Computed values

compound; symmetry; measured; functional; remark; result
ZnTa2O6; Pbcn; band gap = 4.36 eV; r²SCANh; -; "calculated minimum direct energy gap 4.47 eV; calculated band gap in the presence of spin-orbit coupling 4.34 eV; mass density 8.58 g/cm³; energy above the lowest-energy combination of other phases -19 meV/atom"
Y6Se2S3; C2/m; -; r²SCAN+rVV10; -; "modulus of elasticity in shear 43 GPa; tensile modulus 109 GPa"
lithium metaantimonate; R3̄, No. 148; -; DFT-r2SCAN; -; enthalpy of formation -1.82 eV/atom
Hf₂Te; P6₃/mmc, No. 194; -; DFT-r2SCAN; -; magnetic moment per atom 0.00 Bohr magnetons per atom
Zr3Zn3N; Fd-3m; -; DFT-r2SCAN; -; magnetic moment per atom 0.00 Bohr magnetons per atom
HoNi2B; P6422; -; r²SCAN+rVV10; 4f moments left out; magnetic moment per atom 0.00 Bohr magnetons per atom
Cd₃CrO₆; P1̄, No. 2; -; AMSET (on r²SCAN's bands); -; "photodiode electron mobility μ_n 2.2 cm² V⁻¹ s⁻¹; hole drift mobility in the photodiode 2.6 cm² V⁻¹ s⁻¹"
BaSrMgTeO₆; F4̄3m, No. 216; -; DFT-HSE06; -; cell volume per atom 12.9 A^3/atom